Relaxed structures from a DFT study of Sn on Mo's site beside an adatom of H in free-standing monolayer 2H-MoS2

They can include metastable forms and reference structures, such as a clean host or a free molecule. Learned potentials proposed many of the starting structures, and made any amorphous part.

A slab (HMo35S72Sn, charge +1, net moment 2 μB), relaxed in HSE06:
109
Lattice="18.902 0 0 -9.451 16.3696 0 0 0 19" pbc="T T F"
S -0.063 2.134 7.217
S -7.634 15.248 7.217
S 6.342 1.822 7.422
S 3.214 1.855 7.358
S 1.601 4.641 7.389
S 4.75 4.581 7.422
S -1.621 4.654 7.418
S -0.001 7.316 7.447
S 3.158 7.309 7.447
S -6.23 12.639 7.418
S -3.116 12.71 7.447
S -4.631 15.435 7.389
S -1.542 15.449 7.447
S 9.462 1.818 7.463
S 12.584 1.814 7.49
S 15.71 1.796 7.507
S 11.021 4.546 7.475
S 7.888 4.554 7.454
S 14.152 4.55 7.474
S -3.165 7.298 7.464
S 6.305 7.285 7.463
S 9.448 7.271 7.475
S 12.595 7.271 7.474
S -4.713 9.98 7.464
S -1.568 10.007 7.463
S 1.578 10.016 7.47
S 4.717 10.002 7.484
S 7.863 9.99 7.489
S 11.017 9.98 7.474
S 0.013 12.727 7.47
S 3.145 12.728 7.503
S 6.262 12.703 7.512
S 9.41 12.707 7.507
S 4.681 15.441 7.512
S 1.57 15.453 7.484
S 7.804 15.418 7.665
Sn 0.335 0.193 8.618
Mo 3.253 0.013 8.887
Mo 4.751 2.743 8.946
Mo 1.638 2.81 8.887
Mo 9.445 0 9.017
Mo 7.882 2.731 8.997
Mo 11.014 2.729 9.028
Mo 14.147 2.743 9.036
Mo -1.621 2.86 8.952
Mo -3.169 5.488 9.012
Mo 0 5.489 8.974
Mo 3.16 5.483 8.974
Mo 6.307 5.46 8.997
Mo 9.447 5.454 9.018
Mo 12.591 5.461 9.026
Mo -1.577 8.196 9.012
Mo 1.577 8.194 9.007
Mo 4.723 8.179 9.017
Mo 7.871 8.173 9.028
Mo 11.025 8.173 9.025
Mo 14.172 8.182 9.023
Mo -6.283 10.881 9.011
Mo -3.141 10.905 9.012
Mo -0.001 10.912 9.021
Mo 3.14 10.903 9.038
Mo 9.449 10.879 9.035
Mo -7.784 13.535 8.952
Mo -4.697 13.624 8.973
Mo -1.566 13.638 9.007
Mo 1.561 13.637 9.038
Mo -3.123 16.364 8.974
Mo 6.279 10.882 9.053
Mo 7.786 13.519 9.117
Mo 4.696 13.624 9.076
Mo 3.113 16.366 9.053
Mo 6.15 16.352 9.117
S 3.158 1.823 10.448
S -0.035 1.891 10.421
S -7.83 15.393 10.421
S 6.293 1.821 10.521
S 1.59 4.549 10.502
S 4.724 4.539 10.521
S -1.575 4.605 10.543
S 0.005 7.279 10.548
S -6.25 12.703 10.543
S -3.145 12.734 10.548
S -4.716 15.471 10.502
S 9.431 1.822 10.566
S 12.574 1.835 10.59
S 15.757 1.876 10.563
S 7.866 4.541 10.555
S 11.013 4.55 10.574
S 14.164 4.566 10.576
S -3.151 7.29 10.57
S 3.146 7.265 10.553
S 6.294 7.256 10.566
S 9.447 7.262 10.574
S 12.598 7.273 10.577
S -4.713 9.995 10.569
S -1.576 10.003 10.568
S 1.562 9.992 10.575
S 4.702 9.967 10.588
S 7.876 9.972 10.589
S 11.037 9.983 10.575
S 6.23 12.645 10.649
S -0.016 12.726 10.575
S 3.111 12.709 10.601
S 9.503 12.707 10.563
S 4.615 15.442 10.65
S -1.586 15.461 10.553
S 1.532 15.458 10.588
S 7.745 15.384 10.7
H 7.051 14.984 11.783

A slab (HMo35S72Sn, charge +1, net moment 2 μB), relaxed in HSE06:
109
Lattice="18.902 0 0 -9.451 16.3696 0 0 0 19" pbc="T T F"
S 0.069 2.153 7.651
S 7.623 15.236 7.655
S 15.683 1.858 7.805
S -1.602 4.646 7.843
S 4.627 15.433 7.844
S 9.435 1.819 7.926
S 12.554 1.823 7.879
S 4.749 4.548 7.944
S 7.877 4.547 7.942
S 11.01 4.556 7.915
S 14.149 4.585 7.879
S 1.624 4.656 7.882
S -3.159 7.312 7.908
S 0.002 7.318 7.91
S 3.165 7.299 7.932
S 6.306 7.272 7.943
S 9.451 7.274 7.942
S 12.593 7.289 7.926
S -1.579 10.019 7.937
S 1.568 10.008 7.93
S 4.712 9.979 7.932
S 7.886 9.983 7.944
S 6.231 12.635 7.883
S -0.016 12.727 7.937
S 3.114 12.709 7.911
S 1.539 15.449 7.908
S 3.192 1.785 7.981
S 6.313 1.814 7.958
S -4.719 10.006 7.95
S 11.036 9.995 7.959
S -6.268 12.713 7.995
S -3.151 12.732 7.976
S 9.5 12.712 7.982
S -4.693 15.44 7.994
S -1.574 15.453 7.95
S -7.794 15.412 8.138
Sn 18.567 0.197 9.006
Mo 15.65 0.016 9.333
Mo 17.263 2.807 9.332
Mo 14.149 2.744 9.398
Mo 1.622 2.858 9.411
Mo -3.161 5.482 9.431
Mo -0.001 5.488 9.434
Mo 7.787 13.536 9.412
Mo 4.697 13.626 9.434
Mo 3.122 16.366 9.432
Mo 9.456 0.001 9.481
Mo 4.751 2.741 9.508
Mo 7.886 2.731 9.494
Mo 11.018 2.732 9.457
Mo 3.168 5.489 9.479
Mo 6.31 5.461 9.495
Mo 9.453 5.455 9.483
Mo 12.593 5.461 9.457
Mo -4.724 8.18 9.481
Mo -1.578 8.194 9.471
Mo 1.576 8.196 9.478
Mo 4.728 8.183 9.492
Mo 7.876 8.174 9.495
Mo 11.029 8.175 9.494
Mo -6.281 10.882 9.521
Mo -3.141 10.904 9.507
Mo 0 10.913 9.488
Mo 3.141 10.906 9.478
Mo 6.282 10.882 9.48
Mo 9.453 10.884 9.508
Mo -1.563 13.638 9.507
Mo 1.565 13.639 9.471
Mo -3.114 16.368 9.521
Mo -7.796 13.529 9.608
Mo -4.698 13.625 9.555
Mo -6.163 16.355 9.607
S 15.744 1.823 10.896
S 0.03 1.877 10.861
S 7.843 15.406 10.86
S 9.471 1.823 11.028
S 12.61 1.823 10.978
S 3.136 1.88 11.04
S -1.592 4.541 10.955
S 11.036 4.541 11.016
S 14.177 4.537 10.977
S 1.57 4.602 11.005
S 4.735 4.567 11.045
S 7.889 4.551 11.041
S -3.147 7.262 11.014
S -0.007 7.276 11.011
S 3.149 7.29 11.038
S 6.303 7.274 11.046
S 9.454 7.262 11.041
S 12.607 7.255 11.028
S -1.563 9.99 11.041
S 1.575 10.004 11.035
S 4.712 9.997 11.038
S 7.863 9.985 11.046
S 0.018 12.727 11.041
S 3.146 12.738 11.012
S 6.25 12.709 11.006
S 9.391 12.712 11.041
S 1.588 15.464 11.015
S 4.723 15.477 10.956
S 6.327 1.835 11.059
S -4.703 9.964 11.055
S 11.025 9.972 11.059
S -6.226 12.631 11.127
S -3.108 12.707 11.074
S -4.601 15.446 11.126
S -1.53 15.46 11.055
S -7.549 15.271 11.349
H -8.718 15.95 11.286

A slab (HMo35S72Sn, charge +1), relaxed in HSE06:
109
Lattice="18.902 0 0 -9.451 16.3696 0 0 0 19" pbc="T T F"
S -0.064 2.136 7.217
S -7.633 15.246 7.216
S 6.342 1.822 7.423
S 3.213 1.855 7.358
S 1.6 4.642 7.389
S 4.749 4.581 7.423
S -1.621 4.656 7.419
S -0.002 7.317 7.448
S 3.158 7.309 7.448
S -6.229 12.637 7.419
S -3.115 12.709 7.448
S -4.631 15.434 7.389
S -1.542 15.449 7.448
S 9.462 1.818 7.464
S 12.584 1.814 7.491
S 15.709 1.796 7.508
S 11.021 4.546 7.476
S 7.888 4.554 7.455
S 14.151 4.551 7.475
S -3.165 7.299 7.465
S 6.305 7.285 7.464
S 9.448 7.271 7.476
S 12.594 7.271 7.475
S -4.712 9.979 7.465
S -1.568 10.007 7.464
S 1.578 10.017 7.471
S 4.717 10.002 7.485
S 7.863 9.99 7.491
S 11.017 9.979 7.475
S 0.013 12.727 7.471
S 3.145 12.729 7.504
S 6.262 12.703 7.513
S 9.41 12.706 7.508
S 4.682 15.441 7.513
S 1.57 15.454 7.485
S 7.805 15.419 7.665
Sn 0.335 0.193 8.613
Mo 3.253 0.012 8.887
Mo 4.75 2.742 8.946
Mo 1.637 2.811 8.887
Mo 9.445 0 9.018
Mo 7.882 2.731 8.998
Mo 11.013 2.729 9.029
Mo 14.147 2.744 9.037
Mo -1.621 2.861 8.952
Mo -3.169 5.489 9.013
Mo -0.001 5.49 8.974
Mo 3.16 5.483 8.975
Mo 6.306 5.46 8.998
Mo 9.447 5.454 9.019
Mo 12.59 5.461 9.027
Mo -1.577 8.196 9.013
Mo 1.577 8.194 9.008
Mo 4.723 8.179 9.018
Mo 7.871 8.173 9.029
Mo 11.025 8.173 9.027
Mo 14.173 8.182 9.024
Mo -6.282 10.88 9.013
Mo -3.141 10.905 9.013
Mo -0.001 10.912 9.023
Mo 3.14 10.903 9.039
Mo 9.45 10.879 9.036
Mo -7.784 13.535 8.952
Mo -4.697 13.623 8.974
Mo -1.566 13.638 9.008
Mo 1.562 13.637 9.04
Mo -3.123 16.364 8.975
Mo 6.279 10.882 9.054
Mo 7.787 13.518 9.118
Mo 4.697 13.625 9.077
Mo 3.113 16.366 9.054
Mo 6.15 16.353 9.118
S 3.157 1.822 10.448
S -0.036 1.89 10.419
S -7.832 15.393 10.419
S 6.293 1.821 10.522
S 1.589 4.549 10.502
S 4.724 4.538 10.522
S -1.575 4.606 10.544
S 0.005 7.279 10.549
S -6.25 12.703 10.544
S -3.145 12.734 10.549
S -4.717 15.471 10.502
S 9.431 1.822 10.567
S 12.574 1.835 10.591
S 15.756 1.877 10.564
S 7.866 4.541 10.556
S 11.013 4.55 10.575
S 14.164 4.567 10.577
S -3.151 7.29 10.571
S 3.146 7.265 10.554
S 6.294 7.256 10.566
S 9.447 7.262 10.575
S 12.598 7.273 10.578
S -4.713 9.995 10.571
S -1.575 10.003 10.57
S 1.563 9.992 10.576
S 4.702 9.967 10.589
S 7.876 9.972 10.59
S 11.037 9.983 10.577
S -0.016 12.726 10.576
S 3.111 12.709 10.602
S 9.504 12.706 10.564
S -1.586 15.461 10.554
S 1.532 15.458 10.59
S 6.23 12.645 10.651
S 4.615 15.442 10.651
S 7.746 15.385 10.702
H 7.051 14.983 11.784

A slab (HMo35S72Sn, net moment 1 μB), relaxed in HSE06:
109
Lattice="18.902 0 0 -9.451 16.3696 0 0 0 19" pbc="T T F"
S -0.052 2.145 7.249
S -7.667 15.26 7.242
S 3.204 1.847 7.383
S 6.336 1.819 7.439
S 4.745 4.579 7.437
S -1.617 4.664 7.432
S 1.601 4.653 7.403
S -6.248 12.645 7.436
S -4.642 15.431 7.404
S 9.463 1.815 7.476
S 12.592 1.811 7.5
S 15.726 1.792 7.519
S 7.887 4.549 7.467
S 11.025 4.542 7.488
S 14.159 4.548 7.486
S -3.163 7.303 7.477
S -0.002 7.323 7.459
S 3.156 7.313 7.458
S 6.303 7.281 7.475
S 9.45 7.267 7.486
S 12.599 7.268 7.487
S -4.71 9.983 7.475
S -1.569 10.011 7.476
S 1.575 10.019 7.481
S 4.712 10 7.488
S 7.856 9.981 7.499
S 11.027 9.974 7.487
S -3.123 12.712 7.463
S 0.011 12.729 7.482
S 3.147 12.727 7.51
S 6.271 12.698 7.517
S 9.41 12.671 7.502
S -1.546 15.448 7.462
S 4.689 15.435 7.516
S 1.573 15.452 7.495
S 7.827 15.412 7.666
Sn 0.318 0.19 8.657
Mo 3.249 0.004 8.908
Mo 1.637 2.831 8.909
Mo 4.745 2.742 8.961
Mo 7.882 2.727 9.009
Mo 11.019 2.725 9.038
Mo 14.157 2.738 9.046
Mo -1.614 2.874 8.967
Mo 9.449 5.45 9.029
Mo -3.167 5.494 9.024
Mo 0.001 5.502 8.988
Mo 3.16 5.491 8.988
Mo 6.304 5.456 9.008
Mo 12.596 5.456 9.037
Mo -4.726 8.185 9.035
Mo -1.576 8.201 9.024
Mo 1.576 8.2 9.019
Mo 4.72 8.182 9.027
Mo 7.871 8.166 9.036
Mo 11.027 8.166 9.036
Mo -6.273 10.881 9.024
Mo -3.142 10.905 9.025
Mo -0.001 10.915 9.033
Mo 3.14 10.902 9.046
Mo 9.448 10.869 9.041
Mo 11.068 13.517 8.964
Mo -4.706 13.626 8.988
Mo -1.567 13.637 9.02
Mo 1.564 13.635 9.047
Mo -3.128 16.36 8.989
Mo -0.004 16.367 9.029
Mo 6.268 10.878 9.056
Mo 7.83 13.502 9.108
Mo 4.702 13.622 9.078
Mo 6.167 16.338 9.115
Mo 3.122 16.362 9.06
S -0.027 1.928 10.442
S -7.865 15.41 10.436
S 3.155 1.819 10.462
S 6.291 1.819 10.533
S 4.722 4.54 10.534
S 1.592 4.568 10.521
S -4.723 15.465 10.519
S 9.435 1.819 10.576
S 12.584 1.829 10.598
S 15.77 1.864 10.568
S 7.866 4.538 10.565
S 11.017 4.546 10.583
S -1.574 4.618 10.558
S 14.17 4.562 10.586
S -3.15 7.295 10.582
S 0.005 7.288 10.562
S 3.146 7.273 10.565
S 6.292 7.256 10.574
S 9.448 7.259 10.583
S 12.601 7.27 10.586
S -4.712 9.997 10.584
S -1.575 10.007 10.581
S 1.563 9.997 10.585
S 4.7 9.97 10.597
S 7.868 9.968 10.592
S 11.042 9.978 10.581
S 6.247 12.648 10.642
S -6.271 12.709 10.551
S -3.151 12.735 10.56
S -0.014 12.728 10.586
S 3.119 12.709 10.607
S 9.502 12.676 10.573
S -1.586 15.459 10.565
S 1.54 15.456 10.596
S 4.63 15.435 10.652
S 7.776 15.368 10.687
H 7.06 14.97 11.758

A slab (HMo35S72Sn, net moment 1 μB), relaxed in HSE06:
109
Lattice="18.902 0 0 -9.451 16.3696 0 0 0 19" pbc="T T F"
S 0.074 2.118 7.675
S 7.609 15.24 7.683
S 15.696 1.854 7.827
S 9.441 1.818 7.933
S 12.56 1.82 7.889
S -1.592 4.636 7.858
S 1.627 4.636 7.897
S 7.88 4.551 7.948
S 11.015 4.558 7.925
S 14.156 4.582 7.892
S -3.156 7.308 7.921
S 0.003 7.309 7.924
S 3.16 7.299 7.94
S 12.596 7.291 7.936
S -1.58 10.016 7.946
S 1.564 10.005 7.939
S 4.707 9.978 7.94
S 6.221 12.633 7.892
S -0.017 12.723 7.943
S 3.108 12.705 7.918
S 1.536 15.445 7.915
S 4.618 15.428 7.854
S 3.225 1.801 7.973
S 6.325 1.813 7.963
S 4.748 4.561 7.952
S 6.307 7.278 7.952
S 9.453 7.28 7.95
S -4.719 10.009 7.959
S 7.885 9.99 7.953
S 11.035 10.003 7.967
S -6.267 12.722 7.996
S -3.152 12.734 7.981
S 9.495 12.726 7.99
S -4.694 15.449 7.993
S -1.571 15.448 7.951
S -7.795 15.432 8.127
Sn 18.588 0.177 9.042
Mo 15.635 0.005 9.351
Mo 14.153 2.739 9.411
Mo 1.661 2.823 9.422
Mo 17.273 2.806 9.352
Mo -3.154 5.479 9.444
Mo 0.002 5.478 9.447
Mo 7.772 13.535 9.424
Mo 4.687 13.621 9.444
Mo 3.116 16.361 9.441
Mo 4.762 2.747 9.508
Mo 7.893 2.734 9.497
Mo 11.023 2.732 9.464
Mo 3.163 5.496 9.488
Mo 6.315 5.467 9.5
Mo 9.456 5.458 9.49
Mo 12.597 5.463 9.466
Mo -4.723 8.182 9.49
Mo -1.577 8.193 9.482
Mo 1.576 8.195 9.488
Mo 4.724 8.184 9.499
Mo 7.877 8.181 9.502
Mo 11.03 8.181 9.501
Mo -6.282 10.891 9.527
Mo -3.141 10.906 9.514
Mo -0.002 10.911 9.496
Mo 3.136 10.905 9.487
Mo 6.275 10.881 9.487
Mo 9.451 10.895 9.515
Mo -1.562 13.638 9.511
Mo 1.561 13.635 9.478
Mo -3.106 16.359 9.52
Mo 0.004 16.367 9.485
Mo 3.283 0.03 9.593
Mo -7.792 13.548 9.604
Mo -4.7 13.633 9.555
S 0.034 1.834 10.872
S 15.749 1.821 10.908
S 7.804 15.393 10.877
S 9.473 1.822 11.032
S 12.61 1.82 10.986
S 3.17 1.894 11.044
S -1.582 4.536 10.971
S 11.039 4.542 11.022
S 14.181 4.535 10.987
S 1.576 4.58 11.012
S 4.738 4.575 11.046
S 7.891 4.552 11.045
S -3.145 7.262 11.024
S -0.005 7.269 11.02
S 3.146 7.29 11.048
S 9.456 7.267 11.046
S 12.608 7.259 11.036
S -1.565 9.991 11.05
S 1.571 10.002 11.043
S 4.707 9.996 11.046
S 0.013 12.726 11.048
S 3.138 12.733 11.021
S 6.239 12.702 11.016
S 9.394 12.73 11.042
S 1.581 15.46 11.022
S 4.706 15.469 10.971
S 6.336 1.831 11.056
S 6.304 7.277 11.051
S -4.705 9.971 11.06
S 7.863 9.992 11.051
S 11.025 9.982 11.064
S -6.23 12.649 11.126
S -3.113 12.714 11.076
S -4.613 15.46 11.118
S -1.532 15.457 11.059
S -7.561 15.315 11.325
H -8.759 15.948 11.288

A slab (HMo35S72Sn, charge +2, net moment 3 μB), relaxed in HSE06:
109
Lattice="18.902 0 0 -9.451 16.3696 0 0 0 19" pbc="T T F"
S -0.03 2.126 7.218
S -7.624 15.279 7.218
S 3.191 1.841 7.358
S 6.338 1.824 7.404
S 9.46 1.819 7.441
S -1.62 4.649 7.389
S 4.75 4.576 7.404
S 7.887 4.552 7.434
S 14.148 4.553 7.447
S 1.604 4.667 7.362
S -3.165 7.297 7.438
S -0.002 7.319 7.426
S 3.162 7.311 7.429
S 6.306 7.282 7.441
S 12.593 7.27 7.447
S -4.713 9.979 7.438
S -1.567 10.007 7.439
S 1.579 10.017 7.449
S 11.018 9.975 7.447
S -6.234 12.641 7.389
S -3.113 12.707 7.426
S 0.015 12.727 7.449
S -4.606 15.424 7.362
S -1.537 15.451 7.429
S 12.578 1.816 7.464
S 15.702 1.804 7.473
S 11.019 4.546 7.451
S 9.447 7.268 7.451
S 4.719 10 7.462
S 7.862 9.983 7.464
S 3.146 12.728 7.48
S 6.261 12.694 7.484
S 9.414 12.695 7.473
S 4.674 15.443 7.484
S 1.569 15.455 7.462
S 7.761 15.393 7.595
Sn 0.236 0.135 8.59
Mo 4.747 2.739 8.931
Mo -1.632 2.857 8.926
Mo 1.62 2.863 8.876
Mo -7.791 13.526 8.926
Mo -6.161 16.339 8.876
Mo 9.448 0.003 8.999
Mo 12.565 -0.001 9.029
Mo 7.881 2.729 8.979
Mo 11.011 2.731 9.006
Mo 14.142 2.746 9.009
Mo -3.168 5.485 8.985
Mo -0.001 5.489 8.952
Mo 3.163 5.483 8.958
Mo 6.305 5.459 8.979
Mo 9.447 5.453 8.997
Mo 12.589 5.462 9.001
Mo -1.579 8.196 8.988
Mo 1.578 8.196 8.988
Mo 4.727 8.179 8.999
Mo 7.872 8.169 9.006
Mo 11.026 8.17 9.001
Mo 14.171 8.181 8.997
Mo -6.284 10.882 8.985
Mo -3.142 10.902 8.988
Mo 0 10.912 9
Mo 3.143 10.903 9.017
Mo 6.283 10.881 9.029
Mo 9.45 10.873 9.009
Mo -4.697 13.623 8.952
Mo -1.563 13.636 8.988
Mo 1.564 13.638 9.017
Mo 4.702 13.627 9.05
Mo -3.12 16.366 8.958
Mo 7.795 13.511 9.083
Mo 6.148 16.363 9.084
S 3.143 1.814 10.422
S -0.014 1.888 10.384
S -7.822 15.412 10.384
S 6.293 1.824 10.507
S 9.433 1.824 10.548
S 15.748 1.879 10.539
S 4.727 4.536 10.507
S 7.868 4.542 10.536
S -1.578 4.599 10.522
S 1.586 4.578 10.498
S -3.154 7.287 10.545
S 0.001 7.282 10.527
S 3.149 7.271 10.535
S 6.297 7.256 10.548
S -4.716 9.993 10.545
S -1.576 10.002 10.547
S -6.256 12.702 10.522
S -3.144 12.728 10.527
S 9.502 12.698 10.539
S -4.692 15.453 10.498
S -1.579 15.46 10.535
S 12.573 1.837 10.567
S 11.014 4.552 10.552
S 14.162 4.568 10.55
S 9.45 7.261 10.552
S 12.598 7.272 10.554
S 1.564 9.994 10.556
S 4.706 9.969 10.568
S 7.879 9.968 10.567
S 11.038 9.98 10.55
S 6.238 12.647 10.622
S -0.013 12.726 10.556
S 3.116 12.711 10.579
S 4.621 15.446 10.622
S 1.537 15.459 10.568
S 7.748 15.385 10.654
H 7.107 15.016 11.782

A slab (HMo35S72Sn, charge -1), relaxed in r2SCAN+rVV10:
109
Lattice="19.0338 0 0 -9.5169 16.4837 0 0 0 19" pbc="T T F"
S -0.062 2.119 7.257
S -7.711 15.369 7.256
S 6.372 1.827 7.435
S 3.207 1.85 7.389
S 4.769 4.603 7.435
S -1.632 4.676 7.431
S 1.601 4.675 7.4
S -6.283 12.731 7.431
S -4.667 15.531 7.4
S 9.523 1.826 7.469
S 12.669 1.821 7.493
S 15.806 1.816 7.498
S 7.936 4.581 7.462
S 11.098 4.576 7.48
S 14.257 4.588 7.482
S 6.344 7.333 7.469
S 9.513 7.322 7.48
S 12.685 7.323 7.482
S -3.182 7.352 7.47
S -0.005 7.366 7.457
S 3.174 7.359 7.454
S -4.74 10.05 7.47
S -1.578 10.077 7.47
S 1.586 10.086 7.474
S 4.746 10.074 7.482
S 7.912 10.06 7.493
S 11.102 10.052 7.482
S -3.139 12.795 7.457
S 0.012 12.813 7.474
S 3.169 12.818 7.501
S 6.317 12.8 7.507
S 9.477 12.779 7.498
S -1.556 15.551 7.454
S 1.581 15.555 7.482
S 4.728 15.553 7.507
S 7.902 15.551 7.669
Sn 0.327 0.187 8.696
Mo 1.63 2.852 8.921
Mo -6.231 16.468 8.921
Mo 7.93 2.744 9.011
Mo 11.089 2.745 9.038
Mo 4.77 2.753 8.966
Mo 14.248 2.758 9.043
Mo 17.367 2.861 8.97
Mo -3.184 5.537 9.027
Mo -0.003 5.53 8.993
Mo 3.173 5.524 8.993
Mo 6.342 5.494 9.011
Mo 9.51 5.49 9.03
Mo 12.678 5.498 9.037
Mo -4.756 8.242 9.037
Mo 4.751 8.24 9.028
Mo 7.923 8.229 9.038
Mo 11.101 8.23 9.037
Mo -1.589 8.256 9.027
Mo 1.585 8.255 9.022
Mo -6.312 10.956 9.027
Mo -3.16 10.978 9.027
Mo 0 10.988 9.034
Mo 3.161 10.981 9.046
Mo 9.513 10.959 9.043
Mo 11.162 13.608 8.97
Mo -4.728 13.714 8.993
Mo -1.574 13.727 9.022
Mo 1.574 13.729 9.046
Mo -3.146 16.468 8.993
Mo -0.004 16.476 9.028
Mo 15.735 0.012 9.106
Mo 6.313 10.965 9.055
Mo 7.879 13.619 9.106
Mo 4.735 13.722 9.074
Mo 3.136 16.467 9.055
S 3.165 1.827 10.476
S 6.33 1.827 10.543
S -0.034 1.908 10.46
S 1.592 4.597 10.538
S 4.748 4.567 10.543
S -7.881 15.499 10.46
S -4.739 15.562 10.538
S 9.497 1.829 10.582
S 12.664 1.836 10.6
S 15.852 1.886 10.581
S -1.591 4.629 10.566
S 7.917 4.57 10.573
S 11.091 4.578 10.591
S 14.267 4.598 10.59
S -3.171 7.344 10.594
S 0.002 7.333 10.572
S 3.165 7.323 10.575
S 6.334 7.309 10.582
S 9.511 7.314 10.591
S 12.687 7.324 10.594
S 4.735 10.046 10.604
S 7.922 10.048 10.6
S -4.741 10.064 10.594
S -1.583 10.074 10.591
S 1.576 10.066 10.595
S 11.116 10.055 10.59
S -6.303 12.79 10.566
S -3.164 12.817 10.572
S -0.011 12.814 10.595
S 3.143 12.803 10.612
S 6.292 12.752 10.647
S 9.56 12.784 10.581
S -1.592 15.562 10.575
S 1.551 15.56 10.604
S 4.673 15.555 10.647
S 7.834 15.511 10.69
H 7.1 15.088 11.744

A slab (HMo35S72Sn, charge -1), relaxed in r2SCAN+rVV10:
109
Lattice="19.0338 0 0 -9.5169 16.4837 0 0 0 19" pbc="T T F"
S 0.065 2.134 7.684
S 7.702 15.359 7.684
S 15.826 1.852 7.828
S -1.601 4.678 7.844
S 4.666 15.531 7.844
S 6.36 1.821 7.948
S 9.507 1.826 7.919
S 12.659 1.828 7.878
S 4.775 4.586 7.937
S 7.933 4.577 7.932
S 11.095 4.583 7.909
S 14.263 4.606 7.878
S 1.635 4.675 7.882
S 6.347 7.324 7.935
S 9.519 7.325 7.931
S 12.689 7.336 7.918
S -3.175 7.363 7.903
S 0.005 7.368 7.907
S 3.182 7.353 7.923
S -4.747 10.079 7.936
S -1.588 10.09 7.927
S 1.577 10.079 7.922
S 4.74 10.051 7.923
S 7.932 10.054 7.936
S 11.12 10.064 7.947
S 6.285 12.73 7.882
S -0.015 12.814 7.927
S 3.139 12.795 7.907
S -1.585 15.555 7.936
S 1.554 15.552 7.903
S 3.229 1.806 7.96
S -6.323 12.812 7.977
S -3.177 12.823 7.963
S 9.567 12.783 7.959
S -4.74 15.553 7.976
S -7.892 15.545 8.127
Sn 18.713 0.185 9.084
Mo -1.63 2.849 9.358
Mo 14.263 2.754 9.407
Mo 1.667 2.858 9.42
Mo -3.173 5.524 9.438
Mo 0.003 5.53 9.441
Mo 7.876 13.61 9.419
Mo 4.73 13.716 9.441
Mo 3.147 16.47 9.438
Mo 6.236 16.471 9.358
Mo 7.944 2.747 9.489
Mo 11.103 2.745 9.457
Mo 4.784 2.759 9.501
Mo 3.183 5.538 9.48
Mo 6.354 5.499 9.49
Mo 9.523 5.491 9.48
Mo 12.691 5.495 9.457
Mo -4.752 8.242 9.478
Mo 4.756 8.243 9.49
Mo 7.931 8.231 9.49
Mo 11.11 8.23 9.489
Mo -1.586 8.256 9.472
Mo 1.588 8.257 9.479
Mo -6.315 10.966 9.512
Mo -3.162 10.982 9.502
Mo -0.001 10.99 9.487
Mo 3.16 10.98 9.479
Mo 6.312 10.958 9.479
Mo 9.519 10.96 9.5
Mo -4.739 13.725 9.542
Mo -1.575 13.731 9.502
Mo 1.574 13.729 9.472
Mo -3.138 16.469 9.512
Mo 0.004 16.478 9.478
Mo 3.288 0.016 9.583
Mo 11.144 13.627 9.582
S 15.869 1.827 10.914
S 0.03 1.897 10.893
S 7.89 15.509 10.892
S 9.538 1.831 11.031
S 12.705 1.829 10.987
S 3.18 1.892 11.044
S -1.593 4.591 10.981
S 1.588 4.626 11.016
S 4.766 4.601 11.045
S 7.944 4.579 11.042
S 11.118 4.57 11.02
S 14.285 4.566 10.988
S -3.166 7.32 11.023
S -0.004 7.332 11.022
S 3.169 7.345 11.047
S 6.346 7.325 11.047
S 9.523 7.314 11.042
S 12.7 7.308 11.031
S -1.576 10.065 11.048
S 1.582 10.075 11.043
S 4.74 10.067 11.047
S 7.915 10.055 11.044
S 0.012 12.815 11.048
S 3.166 12.821 11.022
S 6.305 12.795 11.016
S 9.467 12.782 11.044
S 1.595 15.565 11.023
S 4.745 15.567 10.98
S 6.371 1.838 11.055
S -4.736 10.043 11.058
S 11.11 10.046 11.054
S -6.29 12.74 11.114
S -3.142 12.803 11.072
S -4.66 15.56 11.114
S -1.548 15.563 11.058
S -7.659 15.411 11.316
H -8.83 16.099 11.286
